DFT results

Task: estimate the DFT (r2SCAN) result for interstitial H near the interface of nitrided SiO2 on Si0.75Ge0.25(110) strained to Si (9.5-Å depth in Si$_{0.75}$Ge$_{0.25}$ relative to interface 1, 2 Si first neighbours at q = +1 versus 1 at q = -1) (remark: one site in one model; the same calculation in HSE06 missed its lab check).
Answer: energy of the +1/-1 transition level relative to the valence-band edge of Si$_{0.75}$Ge$_{0.25}$ 0.30 eV